Simulation summary

Sr2CaMgF8 in I4/mmm / DFT (PBEsol) (remark: doubtful: it includes the strain energy of another functional's geometry) / energy of mixing from SrCaF4 and SrMgF4 in the P4/mmm structure 3.192 meV/atom